First-principles data

Formula	Symmetry	Functional	λ_dip (reflectance) [nm]	Reflectivity at the bottom of the spectral dip [%]
HfCo2Cu	P4/mmm	r2SCAN meta-GGA	460	55